Calculated properties

Q: What does DFT (PBE) give for ordered Hf0.5Zr0.5O2 (P-4m2) (-3% biaxial strain parallel to (001))?
A: The strain energy per atom is 36.42 meV/atom and the direction-averaged in-plane stress σip (positive for tension) is -17.79 GPa.

Task: estimate the rigid-ion Morse (force field) result for MgCr2O4 (magnesium chromite) (Cmc2_1) (+1% uniaxial deformation along [001], cell otherwise fixed).
Answer: strain energy per atom 1.105 meV/atom and uniaxial stress (+ tensile, − compressive) 3.672 GPa

Task: estimate the PET-MAD-S 1.6 (machine-learned potential) result for O9ReW2 (P-3m1) (+1.6% biaxial strain parallel to (0001)).
Answer: strain energy per atom 6.234 meV/atom and direction-averaged in-plane stress σip (positive for tension) 4.579 GPa

Task: estimate the MACE-MPA-0 (machine-learned potential) result for CoNi4Si10 (R-3m) (-2.25% uniaxial deformation along [0001], cell otherwise fixed).
Answer: strain energy per atom 6.106 meV/atom and uniaxial stress (+ tensile, − compressive) -6.843 GPa

Q: What does DFT (PBEsol) give for Fe2S3 (R-3c) (+1.5% uniaxial strain along [0001])?
A: The strain energy per atom is 1.540 meV/atom and the uniaxial stress (+ tensile, − compressive) is 2.441 GPa.

Task: estimate the CHGNet 0.3.0 (machine-learned potential) result for WMo (Cmme) (+3% biaxial strain in the (100) plane).
Answer: strain energy per atom 20.98 meV/atom and direction-averaged in-plane stress σip (positive for tension) 6.388 GPa

Q: What does MACE-MPA-0 (machine-learned potential) give for AlInN6Sc3Y (Pmm2) (+1.6% [100] uniaxial strain)?
A: The strain energy per atom is 3.134 meV/atom and the uniaxial stress (+ tensile, − compressive) is 5.258 GPa.

Q: What does GFN1-xTB (tight binding) give for Ga2InN3 (P-3m1) (+2% [11-20] uniaxial strain)?
A: The strain energy per atom is 2.289 meV/atom and the uniaxial stress (+ tensile, − compressive) is 3.032 GPa.

Q: What does DFT (PBE) give for ClH2LiO (Cmcm) (+0.75% biaxial strain parallel to (100))?
A: The strain energy per atom is 0.201 meV/atom and the direction-averaged in-plane stress σip (positive for tension) is 0.395 GPa.

Q: What does EAM (force field) give for Pt3W (I4/mmm) (-2.25% biaxial strain parallel to (001), zero out-of-plane strain)?
A: The strain energy per atom is 24.11 meV/atom and the direction-averaged in-plane stress σip (positive for tension) is -11.56 GPa.

Q: What does non-SCC DFTB (tight binding) give for high quartz (silica) (-3% biaxial strain parallel to (0001))?
A: The strain energy per atom is 10.06 meV/atom and the direction-averaged in-plane stress σip (positive for tension) is -4.098 GPa.

Q: What does PET-MAD-S 1.6+D3(BJ) (machine-learned potential) give for CsCl-type rubidium iodide (Pm-3m) (+2% biaxial strain parallel to (001), zero out-of-plane strain)?
A: The strain energy per atom is 3.714 meV/atom and the direction-averaged in-plane stress σip (positive for tension) is 0.690 GPa.